Simulation summary

the reaction RuF* + H* → Ru* + HF* on Ru(0001)
functional: optB88-vdW//rev-vdW-DF2
remark: the same calculation in rev-vdW-DF2 missed its lab check; the saddle is only one stage's, and another may be higher; DFT didn't follow the whole path
activation energy E$_a$ (reference: reactants adsorbed separately): 1.60 eV

surface reaction between MoF$_5$* and SiH$_3$* giving MoF$_4$* and SiH$_3$F* on molybdenum (110)
functional: optB88-vdW//rev-vdW-DF2
remark: the same calculation in rev-vdW-DF2 missed its lab check; the path may rise further; only an estimate, as no saddle converged
activation energy E$_a$ (reference: reactants adsorbed separately): 0.30 eV